Calculated properties

crystal	symmetry	system	functional	remark	result
Hf3CN2(10-10) surface	No. 182	14.2 Å thin film	GGA-PBE	-	near-Fermi-level density of states (DOS, window half-width ≈ 0.2 eV) 0.415 states/eV per atom
PtNi2Al3(010) surface	No. 65	18.5 Å thin film	GGA-PBEsol	-	near-Fermi-level density of states (DOS, window half-width ≈ 0.2 eV) 0.385 states/eV per atom
rock-salt InP	Fm-3m	(110) surface, 9.8 Å film	GGA-PBEsol	-	near-Fermi-level density of states (DOS, window half-width ≈ 0.2 eV) 0.544 states/eV per atom
Ta5NbC3N3(010) surface	No. 38	13.6 Å thin film	r²SCAN	-	near-Fermi-level density of states (DOS, window half-width ≈ 0.2 eV) 0.288 states/eV per atom
PtNiAl2	No. 139	-	DFT-LDA	-	near-Fermi-level density of states (DOS, window half-width ≈ 0.2 eV) 0.407 states/eV per atom
molybdenum diphosphide (MoP2)	No. 36	(010) face, 22.5 Å thin film	WC	-	near-Fermi-level density of states (DOS, window half-width ≈ 0.2 eV) 0.223 states/eV per atom
ordered Ta0.5Nb0.5N	No. 187	-	DFT-LDA	-	near-Fermi-level density of states (DOS, window half-width ≈ 0.2 eV) 0.199 states/eV per atom; average v_F 4.308 10⁵ m/s
ordered W0.5Mo0.5(010) surface	No. 65	4.4 Å thin film	DFT-LDA	-	near-Fermi-level density of states (DOS, window half-width ≈ 0.2 eV) 1.068 states/eV per atom
Ga3PAsSb	No. 156	-	optB88-vdW	-	near-Fermi-level density of states (DOS, window half-width ≈ 0.2 eV) 0.028 states/eV per atom
HfTa2C3	No. 164	-	r²SCAN	-	near-Fermi-level density of states (DOS, window half-width ≈ 0.2 eV) 0.252 states/eV per atom
Ni2Cu5	C2/m	(100) surface, 8.2 Å film	r²SCAN	-	near-Fermi-level density of states (DOS, window half-width ≈ 0.2 eV) 0.628 states/eV per atom
ThCu2(11-20) surface	No. 191	10.8 Å thin film	r²SCAN	-	near-Fermi-level density of states (DOS, window half-width ≈ 0.2 eV) 0.804 states/eV per atom
NbMo(110) surface	No. 221	13.7 Å thin film	GGA-PBE	-	near-Fermi-level density of states (DOS, window half-width ≈ 0.2 eV) 0.827 states/eV per atom
Ta2NbC3	Immm	(010) surface, 9.0 Å film	r²SCAN	-	near-Fermi-level density of states (DOS, window half-width ≈ 0.2 eV) 0.318 states/eV per atom
LiPt	-	slab model of the (11-20) surface, ~8 Å thick	GGA-PBEsol	-	near-Fermi-level density of states (DOS, window half-width ≈ 0.2 eV) 0.536 states/eV per atom
bct indium(110) surface	-	19.5 Å thin film	r²SCAN	-	near-Fermi-level density of states (DOS, window half-width ≈ 0.2 eV) 0.496 states/eV per atom
hcp manganese metal(0001) surface	-	16.1 Å thin film	GGA-PBEsol	doubtful	near-Fermi-level density of states (DOS, window half-width ≈ 0.2 eV) 1.131 states/eV per atom
L12 Fe3Ni(111) surface	-	6.0 Å thin film	GGA-PBEsol	-	near-Fermi-level density of states (DOS, window half-width ≈ 0.2 eV) 1.160 states/eV per atom; spin polarization around the Fermi energy -52.02 %; maximum local spin moment 2.659 Bohr magnetons
CoNiSi4	No. 123	-	GGA-PBE	-	near-Fermi-level density of states (DOS, window half-width ≈ 0.2 eV) 0.188 states/eV per atom
Cu	Fm-3m	-	r²SCAN	-	near-Fermi-level density of states (DOS, window half-width ≈ 0.2 eV) 0.285 states/eV per atom; average v_F 11.41 10⁵ m/s
La3ScGe3(11-20) surface	No. 187	4.7 Å thin film	r²SCAN	-	near-Fermi-level density of states (DOS, window half-width ≈ 0.2 eV) 0.586 states/eV per atom
ordered NbAs0.5P0.5	No. 44	-	optB88-vdW	doubtful	near-Fermi-level density of states (DOS, window half-width ≈ 0.2 eV) 0.177 states/eV per atom; average v_F 3.052 10⁵ m/s
MoGeSi	I4mm	(110) surface, 6.9 Å film	GGA-PBE	-	near-Fermi-level density of states (DOS, window half-width ≈ 0.2 eV) 0.693 states/eV per atom
CoFe	-	slab model of the (110) surface, ~10 Å thick	r²SCAN	-	near-Fermi-level density of states (DOS, window half-width ≈ 0.2 eV) 0.406 states/eV per atom; maximum local spin moment 3.163 Bohr magnetons
CdIn(110) surface	No. 129	6.7 Å thin film	PW91	doubtful: the k-mesh, or the interpolation on it, may be too coarse	near-Fermi-level density of states (DOS, window half-width ≈ 0.2 eV) 0.447 states/eV per atom
IrO2	Pa-3	(110) surface, 3.4 Å film	GGA-PBEsol	-	near-Fermi-level density of states (DOS, window half-width ≈ 0.2 eV) 0.340 states/eV per atom
AuBe	P213	(001) surface, 4.7 Å film	r2SCAN+D3(BJ)-ATM	-	near-Fermi-level density of states (DOS, window half-width ≈ 0.2 eV) 0.359 states/eV per atom
niobium disulphide (NbS2)	No. 194	free-standing 2D crystal, 1 ML	GGA-PBEsol	-	near-Fermi-level density of states (DOS, window half-width ≈ 0.2 eV) 0.849 states/eV per atom
anti-CdI2-type dititanium oxide(11-20) surface	-	6.0 Å thin film	GGA-PBE	-	near-Fermi-level density of states (DOS, window half-width ≈ 0.2 eV) 1.029 states/eV per atom
D024 TiNi3(0001) surface	-	10.3 Å thin film	GGA-PBEsol	doubtful	near-Fermi-level density of states (DOS, window half-width ≈ 0.2 eV) 0.519 states/eV per atom
FeCoB2(100) surface	No. 31	6.0 Å thin film	WC	-	near-Fermi-level density of states (DOS, window half-width ≈ 0.2 eV) 0.655 states/eV per atom; spin polarization around the Fermi energy -44.78 %; maximum local spin moment 2.121 Bohr magnetons
C40 NbSi2	P6422	-	DFT-LDA	-	near-Fermi-level density of states (DOS, window half-width ≈ 0.2 eV) 0.394 states/eV per atom